Calculated properties

According to rev-vdW-DF2, gaseous CuC15H28N3, the monomer of Cu2(C15H28N3)2 (C15H28N3 has SMILES CN(C)C(=NC1CCCCC1)[N-]C1CCCCC1) (from the crystal with space group P-1, 2 formula units per primitive cell) has a μ of 1.28 D.

According to ωB97X-D3(BJ), gaseous Sc(NH2NH)Cl2 has a μ of 5.60 D.

At the ωB97X-D3(BJ) level, gaseous TiBr3I shows a μ of 0.38 D.

According to PBE0-D3(BJ), gaseous Sc(NCO)3 has a μ of 0.01 D, a HOMO eigenvalue of -8.65 eV, a calculated H-L gap of 5.70 eV, a ZPE correction to the electronic energy of 104.3 kJ/mol, a standard molar entropy at 298 K of 438 J/(mol K) and a harmonic frequency of the mode with the highest IR intensity of 2317 cm⁻¹.

At the rev-vdW-DF2 level, gaseous Zr(C7H7)2Cl2 (C7H7 has SMILES C=Cc1cc[cH-]c1) (from the crystal with space group C2/c, 2 formula units per primitive cell) shows a μ of 4.03 D, a lowest harmonic vibrational frequency of 24 cm⁻¹, an average length of the Zr–Cl bonds of 2.423 Å and an average length of the Zr–C bonds of 2.535 Å.

According to PBE0-D3(BJ), gaseous SiH3(tBu) has a μ of 0.83 D, a HOMO eigenvalue of -7.88 eV, a calculated H-L gap of 7.65 eV, a ZPE correction to the electronic energy of 382.7 kJ/mol, a standard molar entropy at 298 K of 341 J/(mol K) and a harmonic frequency of the mode with the highest IR intensity of 2204 cm⁻¹.

At the PBE0-D3(BJ) level, gaseous PtO shows a molecular dipole moment of 2.71 D, an energy of the highest occupied molecular orbital (HOMO) of -7.30 eV, a calculated H-L gap of 3.48 eV, a zero-point correction of 5.4 kJ/mol and a standard molar entropy at 298 K of 240 J/(mol K).

At the scalar-relativistic r2SCAN level, a pair of neutral Cr and Re atoms in vacuum (lowest state identified, negative values mean the rhenium end is negative) shows a dipole moment at R = 1.3 Å of -0.09 D, a dipole moment at R = 1.4 Å of -0.02 D, a dipole moment at R = 1.5 Å of 0.06 D, a dipole moment at R = 1.6 Å of -2.21 D, a dipole moment at R = 1.8 Å of -0.57 D and a dipole moment at R = 2 Å of -0.88 D.

According to ωB97M-V without VV10//ωB97X-D3(BJ), gaseous Ge(GeH3)Cl3 (name: trichloro(germyl)germane) has a dipole moment μ of 3.01 D.

According to scalar-relativistic r2SCAN, a pair of neutral F and Cl atoms in vacuum (lowest state identified, negative values mean the chlorine end is negative) has a dipole moment at R = 0.1 Å of 3.26 D, a dipole moment at R = 0.125 Å of 2.73 D, a dipole moment at R = 0.15 Å of 2.26 D, a dipole moment at R = 0.2 Å of 1.65 D, a dipole moment at R = 0.25 Å of 1.35 D and a dipole moment at R = 0.3 Å of 1.21 D.

According to scalar-relativistic r2SCAN, a pair of neutral Be and P atoms in vacuum (lowest state identified, negative values mean the phosphorus end is negative) has a dipole moment at R = 1.3 Å of -2.51 D, a dipole moment at R = 1.4 Å of -3.43 D, a dipole moment at R = 1.5 Å of -3.65 D, a dipole moment at R = 1.6 Å of -3.79 D and a dipole moment at R = 1.8 Å of -3.94 D.

According to scalar-relativistic r2SCAN, an isolated pair of neutral Sr and Mo atoms (lowest electronic state found, positive if the Mo end is positive) has a dipole moment at R = 0.3 Å of -1.67 D, a dipole moment at R = 0.4 Å of 3.32 D, a dipole moment at R = 0.45 Å of -0.83 D, a dipole moment at R = 0.5 Å of -0.79 D, a dipole moment at R = 0.6 Å of -0.78 D and a dipole moment at R = 0.7 Å of -0.99 D.

According to ωB97M-V without VV10//ωB97X-D3(BJ), gaseous tBuI (name: tert-butyl iodide) has a dipole moment μ of 2.22 D.

According to ωB97M-V without VV10//ωB97X-D3(BJ), gaseous Hf(SiH3)4 (name: tetrakis(silyl)hafnium) has a dipole moment μ of 0.00 D.

At the scalar-relativistic r2SCAN level, a pair of neutral Cl and Re atoms in vacuum (lowest state identified, negative values mean the rhenium end is negative) shows a dipole moment at R = 1.3 Å of -0.16 D, a dipole moment at R = 1.4 Å of 0.27 D, a dipole moment at R = 1.5 Å of 0.66 D, a dipole moment at R = 1.6 Å of 0.70 D, a dipole moment at R = 1.8 Å of 0.95 D and a dipole moment at R = 2 Å of 1.48 D.

According to ωB97X-D3(BJ), gaseous Zn(OOH)Cl has a μ of 1.51 D.